At the HSE06 ΔSCF on r2SCAN+rVV10 geometries level, a C atom (in C9H23Al2O2; bonded to H, O and 2 C; one of 2 alike) of the adsorbed product of the step O-SiMe3* + [AlMe2(OiPr)]2 → O-Al2Me3(OiPr)2* + SiMe4 (earlier: SiMe3(NMe2) binds at O-H and loses NMe2 as HNMe2) on α-cristobalite SiO2(101) with 4.9 single silanols per nm² (coverage 0.61 per nm²) (remark: its lab check passed, but had no case like this; the product may have lower forms) shows a core-level C 1s binding energy (from the vacuum level of the adsorbate-free surface, calibrated to one measured line) of 292.26 eV.
According to PBEsol ΔSCF on r2SCAN+rVV10 geometries, a C atom (bonded to 3 H and C) of intact adsorbed BuSH on adsorbate-free Ir(111) (coverage 0.98 per nm²) (remark: its lab check passed, but had no case like this) has a core-level C 1s binding energy (from the Fermi level, calibrated to one measured line) of 284.14 eV.
According to r2SCAN ΔSCF on r2SCAN+rVV10 geometries, a C atom (bonded to 3 H and C) of intact adsorbed EtSH on fluorinated (-111) surface of monoclinic HfO2 with 18.3 F atoms per nm² (coverage 0.76 per nm²) (remark: its lab check passed, but had no case like this; the surface is metastable, as it has a lower form; a bond of the surface opens) has a core-level C 1s binding energy (from the vacuum level of the adsorbate-free surface, calibrated to one measured line) of 291.04 eV.
At the PBEsol ΔSCF on r2SCAN+rVV10 geometries level, a C atom (in C4F4; bonded to 2 C, and to Ni and Al of the surface) of reacted hexafluorobutadiene (split into 2 × F (on Al) and C4F4 (on Al and Ni)) on clean (110) surface of NiAl (coverage 1.08 per nm²) (remark: its lab check passed, but had no case like this; other products may be lower) shows a core-level C 1s binding energy (from the Fermi level, calibrated to one measured line) of 284.32 eV.